DFT results

Task: estimate the r2SCAN result for substitutional Ag on the Al sublattice at the (211) twin boundary in θ-CuAl2 (replacing the most tightly squeezed aluminum atom, one solute atom for every 0.74 nm²) (remark: not checked against measurements).
Answer: ΔE_seg from a substitutional site in bulk CuAl2 (negative = attractive) -0.27 eV